{"compound": "Rb2Ca2SbBi", "space_group": "P4mm", "system": "under uniaxial strain of +1.5% in the [100] direction", "method": "r2SCAN+D4", "E_strain [meV atom⁻¹]": 0.967, "uniaxial normal stress (compression negative) [GPa]": 0.497}
{"compound": "LaOsSi3", "space_group": "I4mm", "system": "-2% biaxial strain in the (001) plane", "method": "rev-vdW-DF2", "calculated band gap [eV]": 0.00}
{"compound": "Al5C3N", "space_group": "P63mc", "system": "+3% biaxial (10-10) strain at constant perpendicular cell length", "method": "evGW0@r2SCAN", "calculated minimum direct band gap [eV]": 2.534}
{"compound": "tetragonal perovskite lead titanium oxide", "system": "under biaxial strain of -1% in the (110) plane", "method": "evGW0@r2SCAN", "calculated band gap [eV]": 3.53}
{"compound": "VZr3C2N2", "space_group": "R-3m", "method": "PET-OMat-S (machine-learned potential)", "remark": "not the ground state", "volume [A^3/atom]": 11.8}
{"compound": "potassium hexafluoroarsenate(V) (KAsF6)", "space_group": "R-3", "system": "in the unit cell of KPF6", "method": "DD-r2SCANH+SOC", "calculated band gap [eV]": 12.62}
{"compound": "NbSiC2", "space_group": "P63mc", "method": "PBEsol+DMFT", "largest persistent d-electron local moment in the paramagnet [Bohr magnetons]": 0.095, "max. d-shell μ_inst [Bohr magnetons]": 1.633, "quasiparticle mass renormalisation": 1.069}
{"compound": "HfZrRh2As2", "space_group": "R3m", "method": "GGA-PBEsol", "directional harmonic mean hole mass ⟨1/mh*⟩⁻¹ [m_e]": 0.321, "arithmetic mean of the Voigt and Reuss shear moduli [GPa]": 62.37, "Hill-averaged Young's modulus [GPa]": 166.2, "elastic constant C11 [GPa]": 255.6, "elastic constant C12 [GPa]": 124.3}
{"compound": "Al4N2PSb", "space_group": "Pm", "system": "under uniaxial strain of +1% in the [001] direction", "method": "HSE12", "calculated band gap [eV]": 0.00}
{"compound": "Au3NiMg2", "space_group": "R-3m", "method": "EAM (force field)", "remark": "without LO-TO splitting", "highest phonon wavenumber at q = 0 (without LO–TO splitting) [cm^-1]": 257}
{"compound": "In2BNP2", "space_group": "Cm", "system": "-2.25% uniaxial strain along [001], other dimensions held", "method": "HISS", "calculated band gap [eV]": 0.89}
{"compound": "AlWTiC", "space_group": "P-3m1", "method": "r²SCAN", "electron-phonon resistivity at 300 K [μΩ cm]": 20.7}
{"compound": "ordered Ga0.75Al0.25P0.75As0.25", "space_group": "R3m", "method": "r²SCAN", "softest optical mode frequency at q = 0 (negative if unstable) [cm^-1]": 67.02, "average κL at 300 K [W m⁻¹ K⁻¹]": 53.48, "lattice thermal conductivity κ⊥ (normal to c) at 300 K [W m⁻¹ K⁻¹]": 57.30, "c-axis component of the lattice thermal conductivity tensor at 300 K [W m⁻¹ K⁻¹]": 45.83, "average lattice thermal conductivity of the isotopically pure crystal at 300 K [W m⁻¹ K⁻¹]": 55.80}
{"compound": "CuSrBa", "space_group": "I4mm", "method": "GGA-PBEsol", "softest optical mode frequency at q = 0 (negative if unstable) [cm^-1]": 58.31, "ab-plane electron-phonon resistivity at 300 K [μΩ cm]": 45.69, "phonon-induced electrical resistivity in the c direction at 300 K [μΩ cm]": 47.94, "λe-ph": 0.448, "electron MFP at 300 K [nm]": 4.173}
{"compound": "Al2NP", "space_group": "Pmc21", "system": "-1.5% uniaxial strain along [010]", "method": "B3LYP", "calculated band gap [eV]": 2.10}
{"compound": "AuNaF6", "space_group": "R-3m", "system": "at a pressure of 1.5 GPa", "method": "HSE", "volume [A^3/atom]": 13.5}